First-principles data

Within r2SCAN, GaTaO2 (Cmmm) (spin-paired calculation) is found to have a formation energy of -2.05 eV/atom.

Within r2SCAN, La2GaP (Cmcm) is found to have a modulus of elasticity in shear of 34 GPa and a tensile modulus of 86 GPa.

Within r2SCAN, CoZn2In (P21) is found to have a magnetization M of 0.39 μ_B/atom.

Within r2SCAN, AgAlS2 (P-4m2) is found to have a magnetization M of 0.00 μ_B/atom.